Pd₃Si₃Ti (space group #11) | DFT (r2SCAN) | energy of formation -0.5 eV per atom
Co₃Fe₃Pt₂ (space group #38) | DFT (r2SCAN) | energy of formation -0.2 eV per atom
CdLi₂Sn (space group #225) | DFT (r2SCAN) | energy of formation -0.3 eV per atom
TiMoMnAl (space group F-43m) | DFT (r2SCAN) | energy of formation -0.2 eV per atom